Calculations on Mg2Rh3Pt (R-3m) (at 2.5 GPa) with PBEsol yield an electronic DOS in a window of about ±0.2 eV centered on the Fermi energy of 0.654 states/eV per atom.
With PBEsol, we obtain for Ta₂W₃ (R3̄m, No. 166) an electronic DOS in a window of about ±0.2 eV centered on the Fermi energy of 0.501 states/eV per atom.
Calculations on Cu₄MgCd₃Bi₄ (P4̄3m, No. 215) with r2SCAN yield a V/N of 22 Å³/atom.
Calculations on Na₂FeGeS₄ (C2, No. 5) (++− spin pattern) with HSE06 yield a largest atomic spin magnetic moment of 3.453 μ_B and an energy relative to the FM-initialized state of -0.914 meV per Fe atom.
With PBEsol, we obtain for VFeNi₂ (P4/mmm, No. 123) ((001)-plane biaxial strain: +1%) (remark: doubtful) a net magnetic moment μ of 0.2 μ_B/atom.
With MACE-MPA-0 (machine-learned potential), we obtain for Cs₃Ag₂I (P4/mmm, No. 123) (+3% uniaxial strain parallel to [100]) a V/N of 48 Å³/atom.
Calculations on In₂Ga₃P₅ (Imm2, No. 44) with MACE-MPA-0 (machine-learned potential) yield a Debye temperature from elastic constants of 341.3 K.
With PBEsol, we obtain for Ta4Ir3 (P6/mmm) (on the lattice of Ta4Co3) an electronic DOS in a window of about ±0.2 eV centered on the Fermi energy of 0.675 states/eV per atom.